First-principles data

| Crystal | Case | Functional | Remark | Result |
|---|---|---|---|---|
| indium zinc oxide (amorphous, 2 In per 1 Zn) | O atom (bonded to 4 In; 2.94 Å from the defect) at an O vacancy holding one H (charge +1; as H on metal; the missing O was bonded to 4 In; nearest metals In at 1.9 Å, In at 2.4 Å, In at 2.4 Å, In at 2.8 Å and Zn at 3.5 Å) | r²SCAN | such values missed their lab check; a learned potential made the glass | quadrupole coupling C_Q of ¹⁷O 2.55 MHz; field-gradient asymmetry η 0.46 |
| indium zinc oxide (amorphous, 1 In per 2 Zn) | O atom (bonded to 1 In and 3 Zn; 2.99 Å from the defect) at an O vacancy holding two H (charge +2; as one H on metal and a hydroxyl; the missing O was bonded to 2 In and 2 Zn; nearest metals Zn at 1.9 Å, In at 2.4 Å, Zn at 2.7 Å, In at 2.7 Å and Zn at 3.1 Å) | HSE06 on r2SCAN geometries | such values missed their lab check; a learned potential made the glass | quadrupole coupling C_Q of ¹⁷O -3.97 MHz |
| a-InGaZnO4 obtained at a quenching rate of 3 K ps⁻¹ | O atom (neighbours Ga at 1.84 Å (which has 3 O), Ga at 1.85 Å (5 O), In at 2.24 Å (6 O); 3.25 Å from the defect) at an O vacancy holding one H (charge -1; as H on metal; the missing O was bonded to 2 Ga and 2 Zn; nearest metals Ga at 1.6 Å, Zn at 1.7 Å, Zn at 2.0 Å, Ga at 2.5 Å and Zn at 3.4 Å) | LAK on r2SCAN geometries | such values missed their lab check; a learned potential made the glass; it may ionize in a larger cell; metals trap two of the electrons, and in HSE06 such forms are almost never as stable as charge +1 | quadrupole coupling C_Q of ¹⁷O 3.97 MHz; field-gradient asymmetry η 0.65 |
| amorphous 1:4:1 indium-gallium-zinc oxide | O atom (bonded to 2 In, 1 Ga and 1 Zn; to 1 In, 1 Ga and 1 Zn without the defect; 3.78 Å from the defect) at an O vacancy holding one H (charge -1; as H on metal; the missing O was bonded to 1 In and 2 Ga; nearest metals In at 1.7 Å, Ga at 1.9 Å, Ga at 1.9 Å, Ga at 3.2 Å and Ga at 3.6 Å) | HSE06 on r2SCAN geometries | such values missed their lab check; a learned potential made the glass; metals trap two of the electrons, and in HSE06 such forms are almost never as stable as charge +1 | quadrupole coupling C_Q of ¹⁷O -3.15 MHz |
| gallium zinc oxide (amorphous, 2 Ga per 1 Zn) | O atom (bonded to 2 Ga and 2 Zn at 1.93 to 2.01 Å), defect-free, melt-quenched sample 4 | HSE06 on r2SCAN geometries | such values missed their lab check; a learned potential made the glass | quadrupole coupling C_Q of ¹⁷O 2.68 MHz |
| indium gallium oxide (amorphous, 1 In per 2 Ga) | O atom (bonded to 3 In and 1 Ga; 2.97 Å from the defect) at an O vacancy holding one H (charge -1; as H on metal; the missing O was bonded to 2 Ga; nearest metals Ga at 1.4 Å, Ga at 1.7 Å, Ga at 2.6 Å, In at 2.9 Å and In at 3.5 Å) | LAK on r2SCAN geometries | such values missed their lab check; a learned potential made the glass; metals trap two of the electrons, and in HSE06 such forms are almost never as stable as charge +1 | quadrupole coupling C_Q of ¹⁷O 1.37 MHz |
| gallium zinc oxide (amorphous, 1 Ga per 1 Zn) | O atom (bonded to 1 Ga and 2 Zn; 2.35 Å from the defect) at an O vacancy holding one H (charge -1; as H on metal; the missing O was bonded to 2 Ga and 2 Zn; nearest metals Ga at 1.7 Å, Zn at 2.1 Å, Ga at 2.3 Å, Zn at 2.4 Å and Zn at 2.8 Å) | HSE06 on r2SCAN geometries | such values missed their lab check; a learned potential made the glass; it may ionize in a larger cell; metals trap two of the electrons | quadrupole coupling C_Q of ¹⁷O 4.76 MHz |
| amorphous In-Ga-Zn oxide (In:Ga:Zn = 2:1:2) | O atom (bonded to 2 In, 1 Ga and 1 Zn at 1.88 to 2.41 Å), defect-free, quenched sample 7 | r²SCAN | such values missed their lab check; a learned potential made the glass | quadrupole coupling C_Q of ¹⁷O 2.77 MHz; field-gradient asymmetry η 0.55 |
| gallium zinc oxide (amorphous, 5 Ga per 1 Zn) | O atom (bonded to 3 Ga at 1.78 to 2.09 Å), defect-free, melt-quenched sample 3 | r²SCAN | such values missed their lab check; a learned potential made the glass | quadrupole coupling C_Q of ¹⁷O 5.88 MHz; field-gradient asymmetry η 0.33 |
| amorphous 3:1:1 indium-gallium-zinc oxide | O atom (bonded to 3 In and 1 Ga at 1.91 to 2.38 Å), defect-free, melt-quenched sample 8 | HSE06 on r2SCAN geometries | such values missed their lab check; a learned potential made the glass | quadrupole coupling C_Q of ¹⁷O 2.92 MHz |
| indium zinc oxide (amorphous, 1 In per 5 Zn) | O atom (bonded to 1 In and 3 Zn; 3.35 Å from the defect) at an O vacancy holding one H (charge -1; as H on metal; the missing O was bonded to 2 In and 1 Zn; nearest metals In at 1.7 Å, Zn at 1.8 Å, In at 2.6 Å, Zn at 2.8 Å and In at 3.0 Å) | r²SCAN | such values missed their lab check; a learned potential made the glass; it may ionize in a larger cell; metals trap two of the electrons, and in HSE06 such forms are almost never as stable as charge +1 | quadrupole coupling C_Q of ¹⁷O -2.59 MHz; field-gradient asymmetry η 0.18 |
| amorphous Ga-Zn oxide (Ga:Zn = 1:2) | O atom (bonded to 1 Ga and 2 Zn; 3.34 Å from the defect) at an O vacancy with one H 4.0 Å away (charge -1; as H on metal; the missing O was bonded to 1 Ga and 2 Zn; the metals nearest to the vacant site are Zn at 1.4 Å, Zn at 1.7 Å, Ga at 2.1 Å, Ga at 3.1 Å and Zn at 3.2 Å) | r²SCAN | such values missed their lab check; a learned potential made the glass; metals trap two of the electrons, and in HSE06 such forms are almost never as stable as charge +1 | quadrupole coupling C_Q of ¹⁷O 4.70 MHz; field-gradient asymmetry η 0.44 |
| indium gallium oxide (amorphous, 1 In per 1 Ga) | O atom (bonded to 2 In and 1 Ga; 2.46 Å from the defect) at an O vacancy with one H 3.3 Å away (charge -1; as H on metal; the missing O was bonded to 1 In and 2 Ga; the metals nearest to the vacant site are In at 1.5 Å, Ga at 1.7 Å, Ga at 2.7 Å, Ga at 3.5 Å and In at 3.7 Å) | LAK on r2SCAN geometries | such values missed their lab check; a learned potential made the glass; metals trap two of the electrons, and in HSE06 such forms are almost never as stable as charge +1 | quadrupole coupling C_Q of ¹⁷O 4.03 MHz |
| amorphous Ga2O3 | O atom (bonded to 3 Ga at 1.84 to 1.98 Å) (the lower in coupling of 2 such), defect-free, melt-quenched sample 5 | HSE06 on r2SCAN geometries | such values missed their lab check; a learned potential made the glass | quadrupole coupling C_Q of ¹⁷O 4.92 MHz |
| amorphous 1:3:2 indium-gallium-zinc oxide | O atom (bonded to 3 Ga; 3.63 Å from the defect) at interstitial H (charge -1; as a hydroxyl; nearest metals Zn at 2.4 Å, Ga at 2.4 Å, In at 2.7 Å, Zn at 2.8 Å and Zn at 2.8 Å) | HSE06 on r2SCAN geometries | such values missed their lab check; a learned potential made the glass; metals trap two of the electrons, and in HSE06 such forms are almost never as stable as charge +1 | quadrupole coupling C_Q of ¹⁷O 5.06 MHz |
| indium zinc oxide (amorphous, 1 In per 1 Zn) | O atom (bonded to 4 In; 3.60 Å from the defect) at an O vacancy holding one H (charge -1; as H on metal; the missing O was bonded to 3 In; nearest metals In at 2.1 Å, In at 2.2 Å, In at 2.3 Å, Zn at 3.1 Å and Zn at 3.2 Å) | HSE06 on r2SCAN geometries | such values missed their lab check; a learned potential made the glass; it may ionize in a larger cell; metals trap two of the electrons, and in HSE06 such forms are almost never as stable as charge +1 | quadrupole coupling C_Q of ¹⁷O 2.70 MHz |